Computed values

atomic O coadsorbed with 5.3 preadsorbed C atoms per nm² on Mo(110) (slab cell with a surface area of 1.12 nm²) was studied in rev-vdW-DF2 (remark: the surface itself rearranges; the layer rearranges into a lower form than its reference), where its closest O(ads)–Mo(surf) contact equals 2.00 Å.